Computed values

crystal  space group  theory  result
rhombohedral KBa2TlI6  No. 146  PET-MAD-S 1.6 (machine-learned potential)  GH 2.55 GPa; Hill-averaged Young's modulus 7.15 GPa; C11 16.22 GPa; C12 11.96 GPa; C13 10.75 GPa; C33 12.83 GPa
tetragonal HfPd2Al  No. 123  PET-OMAD-S (machine-learned potential)  GH 42.98 GPa; Hill-averaged Young's modulus 117.9 GPa; maximum zone-centre vibrational frequency of the computational cell 280.2 1/cm; structural energy difference relative to the Fm-3m form 48.41 meV per atom; Voigt-Reuss-Hill Poisson ratio ν_VRH 0.371
Ba2AgAuO4  C2/m  SevenNet-l3i5 (machine-learned potential)  GH 22.43 GPa; Hill-averaged Young's modulus 60.62 GPa; maximum zone-centre vibrational frequency of the computational cell 524.2 1/cm; Voigt-Reuss-Hill Poisson ratio ν_VRH 0.351; polycrystalline longitudinal elastic wave velocity vl 3.720 km s⁻¹; transverse sound velocity vt of the polycrystalline aggregate 1.780 km s⁻¹
Pb3ZnSe2Te2  Amm2  PBEsol  GH 18.03 GPa; Hill-averaged Young's modulus 46.99 GPa; Voigt-Reuss-Hill Poisson ratio ν_VRH 0.303; polycrystalline longitudinal elastic wave velocity vl 2.897 km s⁻¹; transverse sound velocity vt of the polycrystalline aggregate 1.539 km s⁻¹
Hg3STe2  Imm2  PET-MAD-S 1.6 (machine-learned potential)  GH 12.92 GPa; Hill-averaged Young's modulus 35.22 GPa; Voigt-Reuss-Hill Poisson ratio ν_VRH 0.363; polycrystalline longitudinal elastic wave velocity vl 2.802 km s⁻¹; transverse sound velocity vt of the polycrystalline aggregate 1.299 km s⁻¹; θD^el 137.0 K
Li2GeSe3  Imm2  PET-OMAD-S (machine-learned potential)  GH 9.91 GPa; Hill-averaged Young's modulus 26.89 GPa; Voigt-Reuss-Hill Poisson ratio ν_VRH 0.357; polycrystalline longitudinal elastic wave velocity vl 3.395 km s⁻¹; transverse sound velocity vt of the polycrystalline aggregate 1.599 km s⁻¹; θD^el 188.1 K
orthorhombic CaBaTi2O6  No. 38  PBEsol  GH 58.81 GPa; Hill-averaged Young's modulus 148.1 GPa; transverse sound velocity vt of the polycrystalline aggregate 3.443 km s⁻¹; θD^el 492.8 K
tetragonal CaLaCeZn  No. 139  PET-OMat-S (machine-learned potential)  GH 16.39 GPa; Hill-averaged Young's modulus 41.11 GPa; C11 58.41 GPa; C12 12.25 GPa; C13 20.18 GPa; C33 33.49 GPa